Calculations on Ge$_{3}$MoSe$_{6}$ (P-1) with r2SCAN+rVV10 yield a density of 5.16 g/cm³, an energy above competing phases of 68 meV/atom and a cohesive energy of 3.78 eV/atom.
Calculations on LiPN$_{2}$ (P4$_{1}$2$_{1}$2) with r²SCAN yield a density of 2.92 g/cm³, an energy above competing phases of 19 meV/atom and a cohesive energy of 4.58 eV/atom.
With r²SCAN, we obtain for MgMoO (Cm) a density of 6.58 g/cm³, an energy above competing phases of 96 meV/atom, a cohesive energy of 5.28 eV/atom and a states at Fermi level of 0.23 per eV per atom.
Calculations on Ag$_{2}$Ta$_{2}$Se$_{5}$ (P2$_{1}$/c) with r2SCAN+rVV10 yield a density of 8.07 g/cm³, an energy above competing phases of 27 meV/atom, a cohesive energy of 4.70 eV/atom and a states at Fermi level of 0.36 per eV per atom.
With r2SCAN+rVV10, we obtain for OsGa$_{2}$ (I4/mmm) a density of 13.09 g/cm³, an energy above competing phases of 56 meV/atom, a cohesive energy of 5.07 eV/atom and a states at Fermi level of 0.01 per eV per atom.
With r²SCAN, we obtain for Mn$_{2}$TiTe$_{4}$ (C2/m) a density of 6.08 g/cm³, an energy above competing phases of 68 meV/atom, a cohesive energy of 3.52 eV/atom and a states at Fermi level of 0.35 per eV per atom.
Calculations on Na$_{2}$Ti$_{5}$Se$_{8}$ (C2/m) with r²SCAN yield a density of 4.83 g/cm³, an energy above competing phases of 48 meV/atom, a cohesive energy of 4.39 eV/atom and a states at Fermi level of 0.33 per eV per atom.
Calculations on SrLaIn$_{4}$ (Imm2) with r²SCAN yield a density of 6.52 g/cm³, an energy above competing phases of 40 meV/atom, a cohesive energy of 3.16 eV/atom and a states at Fermi level of 0.53 per eV per atom.
With r²SCAN, we obtain for La$_{2}$Rh$_{3}$C$_{2}$ (P6$_{3}$/mmc) a density of 9.13 g/cm³, an energy above competing phases of 218 meV/atom, a cohesive energy of 5.98 eV/atom and a states at Fermi level of 0.61 per eV per atom.
With r²SCAN, we obtain for InHf$_{2}$TaO$_{8}$ (I-42m) a density of 9.57 g/cm³, an energy above competing phases of 85 meV/atom and a cohesive energy of 6.95 eV/atom.
With r²SCAN, we obtain for NaYIrH6 (F-43m) a density of 5.85 g/cm³, an energy above competing phases of 21 meV/atom, a cohesive energy of 3.47 eV/atom and a states at Fermi level of 0.15 per eV per atom.
With r²SCAN, we obtain for CuGaMoO$_{5}$ (Pc) a density of 4.74 g/cm³ and a cohesive energy of 5.03 eV/atom.
Calculations on GaCl2F (P-1) with r2SCAN+rVV10 yield a density of 3.09 g/cm³, an energy above competing phases of 12 meV/atom and a cohesive energy of 3.52 eV/atom.
With r2SCAN+U, we obtain for InTiIrO$_{5}$ (Pnma) a density of 8.05 g/cm³ and an energy above competing phases of 81 meV/atom.
With r²SCAN, we obtain for Au$_{2}$Hf$_{2}$O$_{5}$ (P2/m) a density of 10.87 g/cm³, an energy above competing phases of 75 meV/atom, a cohesive energy of 6.24 eV/atom and a states at Fermi level of 0.07 per eV per atom.
With r²SCAN, we obtain for Ge$_{2}$WO$_{5}$ (P2$_{1}$/c) a density of 6.64 g/cm³, an energy above competing phases of 264 meV/atom, a cohesive energy of 5.33 eV/atom and a states at Fermi level of 0.30 per eV per atom.
Calculations on Fe$_{2}$Co$_{3}$Al (Cmmm) with r²SCAN yield a density of 7.64 g/cm³, an energy above competing phases of 16 meV/atom, a cohesive energy of 4.84 eV/atom and a states at Fermi level of 0.17 per eV per atom.
Calculations on MnGa$_{2}$Si$_{3}$ (Cmmm) with r²SCAN yield a density of 4.32 g/cm³, an energy above competing phases of 64 meV/atom, a cohesive energy of 3.87 eV/atom and a states at Fermi level of 0.23 per eV per atom.
With r²SCAN, we obtain for HfI2Br (C2/m) a density of 5.79 g/cm³, an energy above competing phases of 61 meV/atom and a cohesive energy of 3.68 eV/atom.
Calculations on Ga$_{5}$TiO$_{4}$ (C2/m) with r²SCAN yield a density of 5.29 g/cm³, an energy above competing phases of 53 meV/atom, a cohesive energy of 4.68 eV/atom and a states at Fermi level of 0.11 per eV per atom.
Calculations on LaCu$_{3}$O$_{6}$ (R3m) with r²SCAN yield a density of 5.43 g/cm³, an energy above competing phases of 119 meV/atom and a cohesive energy of 4.60 eV/atom.
With r2SCAN+rVV10, we obtain for SbCN2S2F6 (P-1) a density of 3.17 g/cm³, an energy above competing phases of 103 meV/atom and a cohesive energy of 3.98 eV/atom.
Calculations on CoGeNS$_{2}$ (Pnma) with r2SCAN+rVV10 yield a density of 4.70 g/cm³, an energy above competing phases of 110 meV/atom and a cohesive energy of 4.30 eV/atom.
Calculations on half-Heusler LiMgBi (F-43m) with r2SCAN+rVV10 yield a density of 5.21 g/cm³, an energy above competing phases of 179 meV/atom and a cohesive energy of 2.34 eV/atom.
With r2SCAN+rVV10, we obtain for Al$_{2}$Te$_{3}$ (P3m1) a density of 4.87 g/cm³ and a cohesive energy of 3.49 eV/atom. In the lab, Al2Te3 (phase not stated) shows a density of 4.5 g/cm³ (300 K) and a cohesive energy of 3.36 eV per atom (heats of formation).
Calculations on Sc$_{4}$Sb$_{2}$S$_{9}$ (C2/m) with r2SCAN+rVV10 yield a density of 3.43 g/cm³ and a cohesive energy of 4.89 eV/atom.
Calculations on Li$_{2}$O (Fddd) with r²SCAN yield a density of 1.99 g/cm³, an energy above competing phases of 343 meV/atom and a cohesive energy of 3.64 eV/atom. Measurements on Li2O (Fm-3m) find a density of 2.01 g/cm³ (288 to 293 K) and a cohesive energy of 275.99 kcal/mol (single crystal, 0 K).
Calculations on B$_{6}$As (Cmcm) with r2SCAN+rVV10 yield a density of 3.59 g/cm³, an energy above competing phases of 15 meV/atom and a cohesive energy of 6.03 eV/atom. Experimentally, B6As (boron carbide type, rhombohedral, R-3m) has a density of 3.59 g/cm³ (300 K, pycnometric).
Calculations on TaMoFe$_{4}$GaGe (P4/mmm) with r²SCAN yield a density of 10.24 g/cm³, an energy above competing phases of 144 meV/atom, a cohesive energy of 4.91 eV/atom and a states at Fermi level of 0.41 per eV per atom.
Calculations on Cd$_{3}$SeS$_{2}$ (Cmc2$_{1}$) with r2SCAN+rVV10 yield a density of 5.09 g/cm³, an energy above competing phases of 2 meV/atom and a cohesive energy of 2.91 eV/atom.
Calculations on ZnBeSi2N4 (I-4) with r²SCAN yield a density of 4.18 g/cm³, an energy above competing phases of 51 meV/atom and a cohesive energy of 5.35 eV/atom.
With r²SCAN, we obtain for InWN$_{3}$ (R3m) a density of 9.09 g/cm³, an energy above competing phases of 308 meV/atom, a cohesive energy of 4.96 eV/atom and a states at Fermi level of 0.45 per eV per atom.